Simulation summary

Cu(100) under 3% of biaxial tension by r2SCAN+rVV10 -> ε_d − E_F of surface-layer Cu -2.43 eV